Simulation summary

crystal  space group  case  method  remark  result
Pd5V2  C2/c  (0 0 1)-oriented surface, t_film = 3.5 Å  hybrid DFT (HSE06)  doubtful  E_vac − EF 4.0 eV
BaGe2P2  P42mc  strontium substitutional on barium (14-fold site), substituted fraction x = 1/8  HSEsol  -  calculated largest Eg near the Fermi energy 1.105 eV; calculated gap between the highest occupied and lowest unoccupied levels 1.105 eV
NiPd2Pt2Fe4  C2/m  (1 0 0)-oriented surface, t_film = 10.7 Å  EAM (force field)  -  specific surface energy 2.2 J/m²
AlCu6  R-3m  (0001)-oriented surface, t_film = 14.3 Å  DFT-PBEsol  -  calculated electronic band gap 0.0 eV
FeMo4Ta5  P4/mmm  neutral tantalum-on-iron antisite, 40-atom supercell, referenced to the pure elements  DFT-PBEsol  -  formation energy 0.5 eV
AlAg5La6  Cmmm  (0 1 0)-oriented surface, t_film = 8.0 Å  DFT-PBEsol  -  calculated electronic band gap 0.0 eV
Nb5Te4  I4/m  La substituting for Nb (12-fold site), 1 in 15  SevenNet-l3i5 (machine-learned potential)  -  substitution energy E_sub 0.4 eV
Bi2HgRb2Cs2  R-3m  -  DFT-PBEsol  -  calculated electronic band gap 0.4 eV
CdSiPAs  Cc  -  HISS  -  calculated lowest direct band-gap energy E_dir 2.076 eV
hexagonal GeSb4Te7  -  platinum substitutional on germanium, substituted fraction x = 1/4  r2SCAN+rVV10  -  a-axis lattice constant 4.258 Å; c-axis lattice parameter 23.95 Å; average bond length at the dopant site (6 nearest neighbors) 2.818 Å; lattice volume change on a per-atom basis -1.579 %
Mg2SeTe  R-3m  neutral magnesium interstitial, cell size N_atoms = 52  PBEsol+D3  doubtful  total spin moment ms of the cell 0.000 Bohr magnetons
PdNi4  I4/m  -  hybrid DFT (HSE06)  -  net magnetic moment μ 0.7 μB/atom